Simulation summary

- ordered Zr₀.₅Ti₀.₅Au₃ (C2/m, monoclinic), Hf-for-Zr substitution, 1 in 4: HSE density of states within about 0.4 eV of the Fermi energy 0.484 states/eV per atom
- Zr2NbPt9 (P4/mmm), neutral Nb-on-Pt antisite (site 4 of 4), 24-atom cell: r²SCAN+rVV10 (remark: doubtful: the average over energy may be far from the value at the Fermi level itself, and can even change the other way) density of states within about 0.4 eV of the Fermi energy 0.385 states/eV per atom
- Pt₆TiY (P4/mmm, tetragonal): GGA-PBEsol density of states within about 0.4 eV of the Fermi energy 0.460 states/eV per atom
- Ga6Al2N7P (P3m1), As substituting for N (site 3 of 7), 3.57% As: rMS-RPBEl density of states within about 0.4 eV of the Fermi energy 0.038 states/eV per atom
- CuIn₂ (I4₁/acd, tetragonal), neutral In-site vacancy (11-fold site), 24-atom cell: SOGGA density of states within about 0.4 eV of the Fermi energy 0.340 states/eV per atom
- Cr4Ga (I4/m): OFR2 density of states within about 0.4 eV of the Fermi energy 0.685 states/eV per atom
- ordered ScP₀.₅Sb₀.₅ (P4/mmm, tetragonal): HISS density of states within about 0.4 eV of the Fermi energy 0.079 states/eV per atom
- Hf4Co7Ge6 (Im-3m), Ta substituting for Hf, 1 in 8: vdW-DF-cx density of states within about 0.4 eV of the Fermi energy 0.578 states/eV per atom
- C14 Ir₂Mg: GGA-PBEsol density of states within about 0.4 eV of the Fermi energy 0.732 states/eV per atom
- Mg3WN3 (Cmcm): vdW-DF-cx density of states within about 0.4 eV of the Fermi energy 0.060 states/eV per atom
- AlGaLa (P6₃/mmc, hexagonal), Pb-for-Ga substitution, 1 in 8: HSE density of states within about 0.4 eV of the Fermi energy 0.420 states/eV per atom
- Hf3Ru4Al (Pmmm): GGA-PBEsol density of states within about 0.4 eV of the Fermi energy 0.345 states/eV per atom, shear modulus (VRH average) 103.0 GPa, E_VRH 266.6 GPa, Poisson's ratio (Voigt–Reuss–Hill average) 0.294, longitudinal sound speed in the polycrystalline material 5.258 km/s, polycrystalline transverse sound velocity 2.842 km/s
- In₃MgSr₄ (R-3m, rhombohedral): HSE12s+SOC density of states within about 0.4 eV of the Fermi energy 0.537 states/eV per atom
- Ba₂LuO₆W (Fm-3m, cubic), Y-for-Lu substitution, 1 in 4: r²SCAN+SOC density of states within about 0.4 eV of the Fermi energy 0.321 states/eV per atom
- Mo₃N₂ (C2/c, monoclinic), neutral native Mo interstitial, 30-atom cell: r²SCAN density of states within about 0.4 eV of the Fermi energy 0.491 states/eV per atom
- Fe₅PdPt₄ (P2/m, monoclinic), Cr-for-Fe substitution (next to 4 Fe, 2 Pd and 6 Pt), 1 in 20: HSE (remark: doubtful: the cell isn't fully relaxed) density of states within about 0.4 eV of the Fermi energy 0.256 states/eV per atom, electron spin polarization in an energy window around EF -23.75 %, total spin magnetic moment of the cell 75.79 μ_B, highest spin moment of any atom 3.660 μ_B